We ran LDA on r2SCAN geometries on the coherent twin boundary on (111) in GaP (F-43m) (a rotation twin, under 2% compressive biaxial strain in the plane) and found that its step in an electron's potential energy across the fault (going towards the cation face) is -0.016 eV.